DFT results

ReSn₈Pt₇S₈ (space group #1) / r2SCAN / mean atomic volume: 19.6 A^3/atom
Al₃Cu₇ (space group #12) / r2SCAN / mean atomic volume: 12.2 A^3/atom
ScTlS₂ (space group #194) / r2SCAN / mean atomic volume: 23.2 A^3/atom
HgAg₂I₂ (space group #166) / optB86b-vdW / mean atomic volume: 37.0 A^3/atom